DFT results

- otherwise H-passivated (110) surface of Si, band of the bend of SiH bonded to three Si (4 modes per cell) at the reacting site before the step SiH2Cl2(g) → SiHCl2* + H* (at two bonded surface atoms (bare Si and bare Si)), simulation cell of 1.3 nm²: GGA-PBEsol intensity-weighted harmonic frequency ΣI_iω_i/ΣI_i 595 cm-1
- β-Si$_{3}$N$_{4}$(0001) surface with 6.0 NH$_{2}$ and 6.0 NH groups per nm², etch step (*N)2(*NH)Si(CF3) + H2O(g) → (*N)2Si(CF3)(OH) + *NH2 (H2O breaking the Si-N back bond (to *NH)), cell area 1.50 nm²: rev-vdW-DF2//r²SCAN+rVV10 (remark: r2SCAN+rVV10 missed its lab check on barriers) activation barrier relative to the adsorbed state 2.18 eV, energy of the TS referenced to the separated reactants 1.76 eV, reverse barrier from an intermediate 0.62 eV
- methylated amorphous SiO2 (a model of SiOCH), with 2.8 Si-CH3 and 1.4 OH per nm², acetylacetone (enol) adsorbed, 1.45 nm² cell, gas at 10 Pa: transition-state theory on HSE06-D3(BJ)//r²SCAN+rVV10 (remark: not checked against measurements; one patch of a glass that a learned potential made; the slab may have a lower form) log10(equilibrium coverage) of the molecularly adsorbed species at 250 °C, as a fraction of sites and with reactions neglected -5.6
- gas-phase reaction Sc(SMe)3 → Sc(SMe)2 + SMe: r²SCAN-D4//PBE0-D3(BJ) (remark: not checked against measurements) bond dissociation enthalpy (BDE) at 298 K 363.4 kJ mol⁻¹
- La/Ta-codoped Hf$_{0.5}$Zr$_{0.5}$O$_{2}$ in the antipolar Pbca phase, 6.25 cation% La and 6.25 cation% Ta, σ = 0, single SQS configuration, Hf$_{14}$Zr$_{14}$La$_{2}$Ta$_{2}$O$_{64}$: DFT-LDA (remark: not checked against measurements) energy referenced to the polar Pca21 structure -16.0 meV per formula unit
- O-precovered Ru(10$\bar{1}$5) (11.8 × 10¹⁴ O cm⁻²): H$_{2}$* → 2 H*, A = 1.35 nm²: harmonic transition-state theory on RPBE//rev-vdW-DF2 (remark: the search may have missed a lower arrangement of the layer; no saddle, and the path may rise further) log₁₀(k_−1/s⁻¹), reverse step, per site with θ = 1 for each reacting adsorbate, T = 300 °C 13.0, decadic logarithm of the reactive sticking coefficient at 300 °C in the absence of blocking by the layer -4.4
- amorphous InGaZnO4, O atom (bonded to 2 In, 1 Ga and 1 Zn; 3.91 Å from the defect) at an O vacancy holding one H (charge +1; as H on metal; the missing O was bonded to 1 In, 1 Ga and 1 Zn; nearest metals In at 1.9 Å, Ga at 2.3 Å, Zn at 2.4 Å, In at 2.8 Å and In at 3.4 Å): HSE06 on r²SCAN geometries (remark: such values missed their lab check; a learned potential made the glass) ¹⁷O quadrupole coupling constant (C_Q) 2.88 MHz
- aqueous oxidation of the Si-Si bond of SiH2(OH)-SiH2BH3⁻ (a cluster model of boron-doped silicon) by HO2⁻, 3 extra explicit H2O, [etchant] = 1 M, multistep oxidation pathway: r²SCAN-D4/SMD//B3LYP-D4 (remark: this method missed its lab check; the change with temperature is unreliable; continuum solvation is poor at so high a charge) log10(k$_{Eyring}$/s⁻¹) per bond at 80 °C with 1 mol/L etchant 6.8
- atomic Cl adsorbed on bare rutile TiO$_{2}$(110), coverage of 0.87 nm⁻²: r²SCAN+rVV10 (remark: a self-trapped state could be lower; the gap nearly closes, so it's sensitive to the cell and method; a bond of the surface opens) distortion energy of the surface on adsorption 1.81 eV, adsorbate-slab interaction energy, excluding deformation energies -2.69 eV, non-local van der Waals contribution to the adsorption energy -0.14 eV, change in zero-point energy upon adsorption 0.03 eV, largest harmonic wavenumber of the adsorbed species 413 cm-1
- gaseous Fe(CO)4(NCMe), name: (acetonitrile)tetracarbonyliron: ωB97X-D3(BJ) Hirshfeld charge on Fe -0.07 e, minimum Hirshfeld charge on a single CO ligand -0.05 e, most positive carbonyl ligand charge (Hirshfeld) 0.00 e, Hirshfeld charge on the acetonitrile ligand 0.23 e
- monoclinic HfO2 (P21/c), La on Hf's site, charge -1, no free-carrier scattering, 1e20 defects/cm³: HSE06 (partly with r²SCAN force constants) + T-matrix and Boltzmann transport (remark: the same calculation in r2SCAN missed its lab check on dopants that give free carriers; the defect's scattering is probably a little low; the host's anharmonic force constants fit less well than usual) mean phonon-defect scattering rate τ⁻¹ at 1.5 THz from the force-constant perturbation V$_{K}$ alone 4.7 ns⁻¹, mean phonon-defect scattering rate τ⁻¹ at 2 THz from the force-constant perturbation V$_{K}$ alone 20 ns⁻¹, mean phonon-defect scattering rate τ⁻¹ at 3 THz from the force-constant perturbation V$_{K}$ alone 65 ns⁻¹, mean phonon-defect scattering rate τ⁻¹ at 4 THz from the force-constant perturbation V$_{K}$ alone 65 ns⁻¹, mean phonon-defect scattering rate τ⁻¹ at 6 THz from the force-constant perturbation V$_{K}$ alone 71 ns⁻¹, mean phonon-defect scattering rate τ⁻¹ at 8 THz from the force-constant perturbation V$_{K}$ alone 100 ns⁻¹
- gaseous Ni(PF3)2, name: bis(trifluorophosphine)nickel: r²SCAN-D4//ωB97X-D3(BJ) (remark: not checked against measurements) vertical electron affinity (VEA) 0.82 eV
- amorphous In2O3, O atom (bonded to 4 In; 2.78 Å from the defect) at interstitial H (charge -1; as H on metal; nearest metals In at 1.9 Å, In at 1.9 Å, In at 2.6 Å, In at 2.6 Å and In at 3.8 Å): r2SCAN meta-GGA (remark: not checked against measurements; a learned potential made the glass; usually not the lowest form at this charge; without the cell's charged background, about 0.2 eV higher per unit of positive charge; with the core hole its sign may differ) initial-state O 1s core-level shift (CLS) from the mean O binding energy in the defect-free film -0.01 eV, defect-induced initial-state shift in the O 1s binding energy of the same atom -0.24 eV
- reaction Co(iPr-amd)* → Co* + iPr-amd* on Co/Si-terminated CoSi(100), iPr-amd: N,N'-diisopropylacetamidinate: r²SCAN+rVV10//rev-vdW-DF2 (remark: this method puts whole depositions too far uphill; the energy of spin polarization is rev-vdW-DF2's; the slab's lower magnetic state isn't used) ΔE of reaction with adsorbates at infinite separation 0.56 eV
- free-standing ZrO$_{2}$ slab (parent phase: non-polar orthorhombic Pbcn, orientation: (101), cation layers: 8), hkl in the 5.0 × 5.6 × 5.2 Å cell setting, 3 H$_{2}$O/41 Å² adsorbed on each face: LDA on r²SCAN+rVV10 geometries (remark: not checked against measurements) energy of the parent bulk crystal relative to the bulk monoclinic (P21/c) phase 198.1 meV per cation
- gas-phase dissociation MgH(NMe2)⁻ → Mg(NMe2) + H⁻: ωB97M-V//ωB97X-D3(BJ) (remark: not checked against measurements) dissociation energy at 0 K 2.47 eV